Computed values

Task: estimate the r2SCAN result for the recoil ejection of HfF from the surface of reconstructed m-HfO₂(001) (initially bare) with 11.4 per nm² of O→2 F substitutions (HfF (bridging ligands included) kicked normal to and out of the surface, 2 Hf-O, 4 Hf-F and 1 F-Hf bonds to the surface, Hf lying 1.22 Å below the top atom, 1.06 nm² lateral cell, 0 K).
Answer: average Bader charge on the bonded F neighbours prior to recoil -0.75 e, average Bader charge on the bonded Hf neighbours prior to recoil 2.72 e and average Bader charge on the bonded O neighbours prior to recoil -1.25 e